orthorhombic PdNbSe5 [Cmcm] by r2SCAN+rVV10 → cell volume per atom 23 Å^3/atom
monoclinic FeCaF5 [P2_1/c] by r2SCAN+U → Fe–F nearest-neighbor distance 1.87 Å, Ca–F nearest-neighbor distance 2.22 Å
tetragonal Ni4VNb4P4 [I4/m] by r2SCAN meta-GGA → spectral reflectance R(λ) at 450 nm 49 %, spectral reflectance R(λ) at 550 nm 51 %, spectral reflectance R(λ) at 633 nm 52 %, spectral reflectance R(λ) at 650 nm 53 %
BaCuSi2O6 [I4/mmm] by r2SCAN meta-GGA → K/μ 2.71, compressional wave velocity 5.50 km/s, vt 2.73 km/s, vm 3.07 km/s, Debye temperature 380 K, amorphous limit of the lattice thermal conductivity 1.1 W m-1 K-1
KNaSnS2 [C2/m] by r2SCAN+rVV10 → calculated minimum vertical band gap in the presence of SOC 1.85 eV
Co3Ge [P63/mmc] by r2SCAN meta-GGA → site-projected magnetic moment of Co 1.56 μB, site-projected magnetic moment of Ge -0.06 μB
ScZrRu [C2/m] by r2SCAN meta-GGA → formation enthalpy -0.4 eV/atom
Mn6Zn2CN [P4/mmm] by r2SCAN meta-GGA → shear elastic modulus 79.3 GPa, tensile modulus 194 GPa, Poisson's ratio ν 0.23, crystallographic density Dx 6.45 g/cc, bulk modulus 118 GPa, universal anisotropy 0.16
tetragonal Cd2Na2CsCl7 [I4/mmm] by r2SCAN+rVV10 → electron eff. mass (ab plane) 0.37 mₑ, conduction-band effective mass along c 1.9 mₑ
rhombohedral Mg4NaAs3 [R-3m] by r2SCAN shifted to the HSE06 gap → calculated offset of the absorption onset above the band gap 0.17 eV, optical absorption edge at 10 μm⁻¹ (direct transitions only) 2.92 eV, absorption coefficient at 589 nm from direct transitions 1.7 per μm, theoretical maximum power conversion efficiency of a 0.5 μm thick solar cell from direct absorption 23.0 %
orthorhombic AlAgRb2As2 [Ibam] by r2SCAN+rVV10 → VB1–VB2 splitting 0.25 eV
Cs2ReI2Cl4 [I4/mmm] by r2SCAN+rVV10 → mh (∥ ab) 2.8 mₑ, hole effective mass along the c axis 3.4 mₑ
tetragonal SnGaZn2Pd4 [P4/mmm] by r2SCAN meta-GGA → avg. Bader vol. (Pd) 17.1 Å^3, avg. Bader vol. (Zn) 11.6 Å^3, avg. Bader vol. (Ga) 12.2 Å^3, avg. Bader vol. (Sn) 16.7 Å^3
trigonal Mn2SrCsCl8 [P-3] by r2SCAN+U+rVV10 → magnetic moment per atom 0.8 Bohr magnetons per atom
Bi2ZnPtO6 [P21/c] by r2SCAN shifted to the HSE06 gap → long-wavelength refractive index 2.58, ε_inf 6.67, index of refraction at 589 nm 2.75, Δn(λ → ∞) 0.153, optical birefringence at 589 nm 0.210, optical absorption edge at 1 μm⁻¹ (direct transitions only) 2.55 eV
tetragonal InCu5 [P4/mmm] by r2SCAN meta-GGA → ρλ along the worst axis 8.37 ×10⁻¹⁶ Ω m²
RbSbO2 [C2/c] by r2SCAN meta-GGA → magnitude of e²qQ/h at the Sb site 502 MHz, highest NQR transition frequency for Sb 142 MHz, electric field gradient Vzz at O 7.93 ×10²¹ V/m², asymmetry parameter of the electric field gradient at O 0.39, magnitude of e²qQ/h at the O site 4.91 MHz, highest NQR transition frequency for O 1.43 MHz
orthorhombic In4Pd2MgLa [Amm2] by r2SCAN meta-GGA → Pd–In nearest-neighbor distance 2.73 Å, Mg–Pd nearest-neighbor distance 2.77 Å, La–Pd nearest-neighbor distance 2.87 Å
tetragonal Zn2CoBaGe [P4/mmm] by r2SCAN meta-GGA → formation enthalpy -0.2 eV/atom
Ti2VO6 [Pnnm] by r2SCAN+U → avg. Bader vol. (Ti) 6.9 Å^3, avg. Bader vol. (V) 6.8 Å^3, avg. Bader vol. (O) 12.8 Å^3
CaHfIr [P4/nmm] by r2SCAN meta-GGA → bulk modulus 73 GPa
MgAg2Zn3 [C2/m] by r2SCAN meta-GGA → avg. Bader vol. (Mg) 6.0 Å^3, avg. Bader vol. (Ag) 21.3 Å^3, avg. Bader vol. (Zn) 15.5 Å^3
rhombohedral In2Pd3Se2 [R-3m] by r2SCAN meta-GGA → Pd 4d electron count per atom (filled states) 9.2, EF-referenced center of mass of the occupied Pd 4d partial DOS -3.31 eV, In 5s electron count per atom (filled states) 1.4, EF-referenced center of mass of the occupied In 5s partial DOS -5.12 eV, In 5p electron count per atom (filled states) 1.6, EF-referenced center of mass of the occupied In 5p partial DOS -3.67 eV
monoclinic PdCuTeO6 [C2/c] by r2SCAN shifted to the HSE06 gap → optical absorption edge at 1 μm⁻¹ (direct transitions only) 2.76 eV, calculated offset of the absorption onset above the band gap 0.10 eV, optical absorption edge at 10 μm⁻¹ (direct transitions only) 3.25 eV, absorption coefficient at 589 nm from direct transitions 0.00 per μm, theoretical maximum power conversion efficiency of a 0.5 μm thick solar cell from direct absorption 7.3 %